Calculated properties

| formula | space group | case | functional | remark | result |
|---|---|---|---|---|---|
| diamond cubic Si | - | substitutional carbon complexed with substitutional platinum (CSi–PtSi), total spin moment of 0 μB in the 0 charge state and 1 μB in the -1 charge state | HSE06 | such values missed their lab check | emission bandwidth at 0 K for hole capture by a center of charge -1 0.11 eV |
| α-quartz SiO<sub>2</sub> | - | zirconium incorporated on the silicon sublattice complexed with the oxygen self-interstitial (Zr<sub>Si</sub>–O<sub>i</sub>), charge state -1, total spin 1/2, approximate point group C1 | DD-PBE0 on HSE06 geometries | - | integrated spin density summed over all O sites 1.04 electrons; integrated spin density summed over all Si sites -0.02 electrons; integrated spin density summed over all Zr sites -0.03 electrons |
| Sc/Mo-codoped Hf<sub>0.5</sub>Zr<sub>0.5</sub>O<sub>2</sub> in the antipolar Pbca phase, 12.5 cation% Sc and 6.25 cation% Mo | - | cell and ions relaxed to zero stress, single Hf<sub>13</sub>Zr<sub>13</sub>Sc<sub>4</sub>Mo<sub>2</sub>O<sub>64</sub> SQS cell | r2SCAN | not checked against measurements | shortest edge length of the pseudo-cubic unit cell 5.013 Å; intermediate pseudocubic lattice parameter 5.067 Å; longest edge of the pseudocubic cell 5.235 Å |
| monoclinic InGaZnO<sub>4</sub> | P2/m, No. 10 | tin incorporated on the gallium sublattice complexed with zinc on the gallium site (SnGa–ZnGa), cation-ordered structure, total magnetic moment 1 μB for q = +1 and 0 μB for q = 0 | DD-r2SCAN | such values missed their lab check | vertical optical emission energy, conduction band to defect, charge +1 before capture 1.95 eV; vertical optical transition energy for hole ionization at q = +1 2.14 eV |
| bulk CoO | Fm-3m | etch reaction CoO(s) + 2 H(Me2amd)(g) → Co(Me2amd)2(g) + H2O(g) (Me2amd = N,N'-dimethylacetamidinate) | RPBE//r2SCAN+rVV10 | only r2SCAN+rVV10 has a lab check's verdict; another spin state is close in energy | energy of the overall reaction per atom removed 0.21 eV |
| ordered Hf<sub>0.5</sub>Zr<sub>0.5</sub>O<sub>2</sub> | Pc, No. 7 | aluminum incorporated on the zirconium sublattice complexed with tungsten incorporated on the hafnium sublattice (AlZr–WHf), polar orthorhombic phase, Hf and Zr in alternate (001) planes, charge -2, spin 3/2, about C1 symmetry, nucleus: Zr with 7 O at 2.05 to 2.24 Å, 3.42 Å from the atom with the most spin | DD-PBE0 on HSE06 geometries | - | net unpaired spin inside the atomic Voronoi polyhedron 0.009 electrons |
| Hf(HCl)(NH2)CpCl adsorbed on Hf/N-terminated HfN(100) | - | - | r2SCAN+rVV10//rev-vdW-DF2 | the same calculation in rev-vdW-DF2 missed its lab check; some starts fell apart, so it may be short-lived | ΔE<sub>f</sub> (vs. Hf(s), CH<sub>4</sub>(g), HCl(g), NH<sub>3</sub>(g), H<sub>2</sub>(g)) 0.08 eV |
| the aqueous cleavage of the Hf-N bond of Hf(OH)3-NHHf(OH)3 (a cluster model of the oxidised surface of a nitride of Hf) by HF with H3O⁺ | - | 3 further explicit waters, etchant at 1 mol/L, its parts already together, a path on which the metal first binds the new group | ωB97M-V/SMD//B3LYP-D4 | this method missed its lab check; includes the metal's uptake of water; the metal may hold too few waters; forms with a further bridge, which can be much lower, were left out | electronic energy of the pre-reaction complex with respect to the separated reactants -315.5 kJ mol⁻¹; E<sub>el</sub>(TS1, Hf-F formation) − E<sub>el</sub>(separated reactants) -293.8 kJ mol⁻¹; ΔE(TS2, Hf–N cleavage + H transfer) vs. separated reactants -302.4 kJ mol⁻¹ |
| substitutional N on the O site in amorphous Ga-Zn-O (Ga:Zn = 1:2) | - | - | HISS | a learned potential made the glass; not checked against measurements, and a related check on crystals missed; a single hole may be bound too weakly | site-to-site standard deviation of the effective correlation energy U 0.61 eV |
| gaseous GaMe(NCO) | - | name: (isocyanato)(methyl)gallium | binary-encounter-Bethe (BEB) theory on G0W0 levels//ωB97X-D3(BJ) | not checked against measurements | electron-impact TICS at 70 eV 11.0 Å²; electron-impact TICS at 100 eV 11.0 Å²; electron-impact TICS at 200 eV 9.16 Å²; electron-impact TICS at 500 eV 5.73 Å²; electron-impact TICS at 1000 eV 3.61 Å² |
| c-BN | - | carbon incorporated on the nitrogen sublattice complexed with magnesium incorporated on the boron sublattice (CN–MgB), charge +1, spin 1/2, about C1 symmetry, nucleus: C with 3 B at 1.52 to 1.61 Å, 1 N at 1.56 Å and 1 Mg at 1.92 Å, part of the defect, 3.23 Å from the atom with the most spin | r2SCAN on HSE06 geometries | probably depends on the cell's size; in a test radical the isotropic part was over 25% off the all-electron value | isotropic ¹³C hyperfine coupling constant 2.48 MHz; axial component b of the carbon-13 hyperfine tensor (A∥ = a + 2b) 3.05 MHz |
| zinc-blende GaN doped with 18.8% Mg on the cation sublattice and compensated by 6.25% vacancies on the N sublattice | - | cell and ions relaxed to zero stress, single Ga<sub>39</sub>Mg<sub>9</sub>N<sub>45</sub> SQS cell | HSE06 on r2SCAN+rVV10 geometries | not checked against measurements | VBM relative to wurtzite, aligned at the anions 0.03 eV; E<sub>CBM</sub> − E<sub>CBM</sub>(wurtzite), aligned at the anions 0.10 eV |
| In-Zn-O in the amorphous phase (In:Zn at. ratio 1:2) | - | Zn atom (bonded to 4 O at 1.99 to 2.10 Å), defect-free, melt-quenched sample 4 | HSE06 on r2SCAN geometries | such values missed their lab check; a learned potential made the glass | ⁶⁷Zn C_Q 21.0 MHz |
| 4H-SiC | - | rhodium incorporated on the silicon sublattice (RhSi), 4H polytype, charge -1, spin 1, on the hexagonal site of Si, about Cs symmetry, nucleus: C with 3 Si at 1.83 Å and 1 Rh at 2.08 Å, 2.08 Å from the atom with the most spin | r2SCAN on HSE06 geometries | the ground state is unsure; in a test radical the isotropic part was over 25% off the all-electron value | isotropic ¹³C hyperfine coupling constant 23.3 MHz; axial component b of the carbon-13 hyperfine tensor (A∥ = a + 2b) 7.35 MHz |
| the reaction 4 Pt(s) + Si2H6(g) → 2 Pt2Si(s) + 3 H2(g) | - | - | rev-vdW-DF2 | not checked against measurements | reaction energy without zero-point or thermal corrections -4.59 eV; free energy change of the reaction at 200 °C, 1 bar of each gas -5.55 eV; free energy change of the reaction at 300 °C, 1 bar of each gas -5.73 eV; free energy change of the reaction at 400 °C, 1 bar of each gas -5.91 eV |
| amorphous indium gallium zinc oxide with an atomic ratio of In:Ga:Zn = 2:1:3 | - | In atom (bonded to 6 O; 2.63 Å from the defect) at interstitial H (charge +1; as a hydroxyl; nearest metals In at 2.5 Å, Zn at 2.6 Å, In at 2.6 Å, Zn at 2.7 Å and Zn at 2.8 Å) | r2SCAN | not checked against measurements; a learned potential made the glass; without the cell's charged background, about 0.2 eV higher per unit of positive charge; with the core hole its sign may differ | In 1s XPS binding energy shift (initial-state approximation) referenced to the mean of all In sites in the defect-free film -0.11 eV; initial-state contribution to the In 1s binding energy shift, referenced to the same atom with no defect present 0.27 eV |